First-principles data

Crystal	Symmetry	Case	Theory	Remark	Result
trigonal CdSe<sub>3</sub>Sn<sub>3</sub>Te<sub>3</sub>Zn<sub>2</sub>	P31m	-	TM	doubtful: it includes the strain energy of another functional's geometry	E<sub>form</sub> -0.35 eV per atom
TaSi3C4	Amm2	-	MACE-MPA-0 (machine-learned potential)	-	G<sub>Hill</sub> 86.03 GPa; VRH Young's modulus 222.8 GPa; Poisson's ratio (Voigt–Reuss–Hill average) 0.295; polycrystalline longitudinal elastic wave velocity v<sub>l</sub> 7.261 km s⁻¹; transverse acoustic velocity v<sub>T</sub> in polycrystalline form 3.916 km s⁻¹; Debye temperature Θ<sub>D</sub> from the average sound velocity 575.1 K
AgCu2Sn5	Cm	-	DFT-r2SCAN	-	average distance from the Sn site to the atoms in its nearest-neighbour shell 3.356 Å
orthorhombic Cd<sub>2</sub>Cu<sub>4</sub>GeS<sub>8</sub>Si	Amm2	-	HSE12s	-	calculated E<sub>g</sub>^dir 2.155 eV
monoclinic HfMo<sub>2</sub>Si<sub>4</sub>Zr<sub>3</sub>	Cm	-	PET-OMat-S (machine-learned potential)	-	bulk modulus K 158 GPa
IrPd3	Pm-3m	-	PET-OMat-S (machine-learned potential)	-	G<sub>Hill</sub> 72.45 GPa; VRH Young's modulus 193.0 GPa; stiffness matrix element C11 261.8 GPa; stiffness matrix element C12 156.0 GPa; stiffness matrix element C44 89.41 GPa; Poisson's ratio (Voigt–Reuss–Hill average) 0.332
Mn2RuSn	F-43m	spins up-up-down-down	DFT-PBEsol	doubtful	DOS within ~0.4 eV of E<sub>F</sub> 1.132 states/eV per atom; E − E(FM start) -98.30 meV per Mn atom
monoclinic C<sub>7</sub>H<sub>5</sub>P	Pc	-	DFT (LDA)	-	electron band mass 2.44 m₀
triclinic F<sub>2</sub>PtSSe<sub>5</sub>	P1	-	MS-B86bl	-	calculated E<sub>g</sub>^dir 1.372 eV
trigonal Co<sub>2</sub>Hf<sub>3</sub>Ni	P-3m1	-	PET-OMat-S (machine-learned potential)	-	G<sub>Hill</sub> 24.65 GPa; VRH Young's modulus 70.10 GPa; stiffness matrix element C11 206.1 GPa; stiffness matrix element C12 121.7 GPa; stiffness matrix element C13 135.2 GPa; stiffness matrix element C33 161.3 GPa
KIrSe2	R-3m	-	DFT-PBEsol	-	calculated electronic band gap 0.86 eV
tetragonal Cl<sub>4</sub>CsH<sub>2</sub>Rb	I422	under 0.5 GPa	DFT-HSE06	-	electron band mass 0.43 m₀